Compound, Symmetry, Method, Result
ZrGeTe4, Cmc21, r2SCAN+rVV10, energy of exfoliation 22.8 meV/Å²; E_exf 84 meV/atom; ionisation energy I of the free-standing layer 4.96 eV; 1L electron affinity 4.00 eV
CaAgTeBr, R-3m, r2SCAN+rVV10, energy of exfoliation 12.5 meV/Å²; E_exf 27 meV/atom; ionisation energy I of the free-standing layer 5.32 eV; 1L electron affinity 2.97 eV
NiTe, R-3m, r2SCAN+rVV10, energy of exfoliation 36.6 meV/Å²; E_exf 116 meV/atom; single-layer electronic density of states at the Fermi energy 0.70 per eV per atom; single-layer work function Φ 4.76 eV; monolayer thickness between outermost atomic centers 3.73 angstrom
NiCo2Nb4Se12, C2/m, r2SCAN+rVV10, energy of exfoliation 22.5 meV/Å²; E_exf 73 meV/atom; single-layer work function Φ 5.42 eV; monolayer thickness between outermost atomic centers 5.18 angstrom; bulk layer spacing d 6.51 angstrom